DFT results

Calculations on the band of the O-H stretch of weakly hydrogen-bonded OH bonded to Si (the lower in wavenumber of 2 such; one mode per cell) at the reacting site before the step Al-O-H* + HfCl4 → Al-O-HfCl3* + HCl (earlier: AlMe3 monomer binds at O-H and loses Me as CH4, then H2O replaces the grafted group's Me with OH, releasing CH4 (twice)) on α-cristobalite SiO2(101) surface with 4.9 single silanol groups per nm² (1.6 nm² supercell) with rev-vdW-DF2 (remark: not checked against measurements) yield an IR intensity per cell with the field normal to the surface of 15 km/mol.
Calculations on the band of the up-and-down vibration of H bonded to three Mo (mixed with the in-plane vibration of H bonded to three Mo; one mode per cell) at the reacting site after the step NH3 → NH2* + H* (NH3 dissociates at a bond to H) on bare (110)-oriented Mo (1.1 nm² supercell) with r²SCAN+rVV10 (remark: not checked against measurements; the product may have lower forms) yield an IR intensity per cell with the field normal to the surface of 0.5 km/mol.
Calculations on the band of the O-H stretch of OH bonded to Ga (one mode per cell) at the reacting site before the step O-GaMe2* + H2O → O-GaMe(OH)* + CH4 (earlier: GaMe3 binds at O-H and loses Me as CH4) on amorphous InGaZnO4 with 6.9 OH per nm² (1.2 nm² cell) with rev-vdW-DF2 (remark: not checked against measurements; one small patch, and a learned potential made the glass) yield an IR intensity per cell with the field normal to the surface of 3.9 km/mol.
Calculations on the band of the antisymmetric N-C stretch of CH3 bonded to N (one mode per cell) at the reacting site after the step N-Hf(NH2)(NMe2)2* + NH3 → N-Hf(NH2)2(NMe2)* + HNMe2 (earlier: Hf(NMe2)4 binds at N-H and loses NMe2 as HNMe2, then NH3 replaces the grafted group's NMe2 with NH2, releasing HNMe2) on β-Si3N4(0001) with surface densities of 6.0 nm⁻² for NH2 and 6.0 nm⁻² for NH (1.5 nm² supercell) with r²SCAN+rVV10 (remark: not checked against measurements; the product may have lower forms) yield an IR intensity per cell with the field normal to the surface of 0.1 km/mol.
Calculations on the band of the antisymmetric deformation of CH3 bonded to Al (4 modes per cell) at the reacting site after the step O-SiMe3* + AlMe3 → O-AlMe2* + SiMe4 (earlier: SiMe3(NMe2) binds at O-H and loses NMe2 as HNMe2) on hydroxyl-covered (0001) face of alpha-Al2O3 with 15.3 bridged OH groups/nm² (1.4 nm² supercell) with rev-vdW-DF2 (remark: not checked against measurements; the product may have lower forms) yield an IR intensity per cell with the field normal to the surface of 4.4 km/mol.
Calculations on the band of the bend of OH bonded to Si (mixed with the Si-O stretch of OH bonded to Si; motion of the slab's own bonds; 4 modes per cell) on Si(100)-(2×1) surface made up of H–Si–Si–OH dimers with all OH groups on one side of the row (1.2 nm² supercell) with DFT (PBEsol) (remark: not checked against measurements; rough, from few k-points) yield a sum of the two in-plane components of the infrared intensity per cell of 450 km/mol.